First-principles data

| Compound | Symmetry | Case | Theory | Remark | Result |
|---|---|---|---|---|---|
| HgBe<sub>3</sub>S<sub>3</sub>Se | R3m | +2% uniaxial strain along [11-20], other dimensions held | AM05 | - | calculated E<sub>g</sub> 1.31 eV |
| GaAl2N3 | C222 | - | DFT-PBEsol | without LO-TO splitting | ω<sub>max</sub>(Γ) 763 cm-1 |
| MgHgZnTe<sub>3</sub> | Cm | - | DFT-r2SCAN | - | hole effective mass m<sub>h</sub>* harmonically averaged over directions 0.249 m_0 |
| Ti<sub>3</sub>Ta<sub>3</sub>C<sub>4</sub>Si<sub>2</sub> | P3m1 | - | DFT-r2SCAN | - | D(E) averaged from about 0.4 eV below to about 0.4 eV above E<sub>F</sub> 0.346 states/eV per atom |